Computed values

borophosphosilicate glass with three B and two P to 14 Si (modelled as Si28B6P4O75), reaction Si-O + HF → Si-F + H-O of one molecule with one Si-O bond, at one 1.61 Å bond picked for a low product, with the attacked Si bonded to 4 O, and the leaving O to 1 B and 1 Si at an angle of 130° to the bond / r2SCAN+rVV10 (remark: this method missed its lab check on reaction energies; the glass is a bond-switching model) / Δ_rE relative to the infinitely separated molecule and glass, negative if exoergic -0.76 eV
gas-phase oxidative addition CoCp(CO) + HCl → CoHCpCl(CO) / ωB97M-V//ωB97X-D3(BJ) (remark: this method missed its lab check on transition metals' reaction enthalpies; a species has a lower, rearranged form) / enthalpy of reaction at 298 K -49.0 kJ/mol / ΔG_r at 1 bar and 100 °C 10.8 kJ/mol / ΔG_r at 1 bar and 200 °C 27.0 kJ/mol / ΔG_r at 1 bar and 300 °C 43.1 kJ/mol / ΔG_r at 1 bar and 400 °C 59.2 kJ/mol
Bi diffusion in the fcc Cu matrix, away from grain boundaries / r2SCAN meta-GGA (remark: this method missed its lab check) / Q = E_f + E_m (E_f = 0 if no defect must form) 1.46 eV
CoH(PF₃)₃ on Co/Si-terminated CoSi(100) in the presence of preadsorbed silicon (15.4 × 10¹⁴ atoms/cm²), 1.56 nm² cell / r2SCAN+rVV10//rev-vdW-DF2 (remark: the same calculation in rev-vdW-DF2 missed its lab check on clean surfaces; the layer is metastable; the slab's lower magnetic state isn't used) / E_f (vs. Co(s), HF(g), PH₃(g), H₂(g)) -7.84 eV
L10 PtZn / HSE06 hybrid DFT (remark: not checked against measurements) / G/A (ballistic) across (001) 0.862 ×10¹⁵ S/m² / G/A (ballistic) across (100) 0.644 ×10¹⁵ S/m² / G/A (ballistic) across (110) 0.586 ×10¹⁵ S/m² / G/A (ballistic) across (101) 0.712 ×10¹⁵ S/m² / G/A (ballistic) across (111) 0.665 ×10¹⁵ S/m² / orientation-averaged ballistic conductance per unit area 0.693 ×10¹⁵ S/m²
gaseous AlH(OiPr), name: hydrido(isopropoxo)aluminium / ωB97M-V//ωB97X-D3(BJ) / weight of Al-centered 3p orbitals in the vertical-ionization hole orbital 36 % / weight of Al-centered 3s orbitals in the vertical-ionization hole orbital 34 % / weight of H-centered 1s orbitals in the vertical-ionization hole orbital 14 % / weight of O-centered 2p orbitals in the vertical-ionization hole orbital 9 % / fraction of the vertically ionized orbital outside the occupied free-atom shells 7 % / rms radius of the hole orbital for vertical ionization 1.8 Å
otherwise H-covered 3C-SiC(001)-2×1, band of the bend of SiH bonded to two C and Si (the higher in wavenumber of 2 such; one mode per cell) at the reacting site after the step C2H2(g) → C2H2* (at the two atoms of one dimer (bare Si and bare Si)), 1.5 nm² cell / r2SCAN+rVV10 (remark: the product may have lower forms; less sure, as it couples to atoms that were held) / ω_harm 757 cm-1 / harmonic wavenumber after deuteration (H → D) 564 cm-1
polar orthorhombic (Pca21) HfO2 with Ce on 12.5% of the cation sites, with the dopants filling adjacent cation planes in turn, normal to the polar phase's b axis, stress-free, Hf28Ce4O64 cell / HSE06 hybrid DFT (remark: not checked against measurements) / unit-cell parameter a 5.281 Å / b-axis lattice parameter 5.087 Å / cell length c 5.117 Å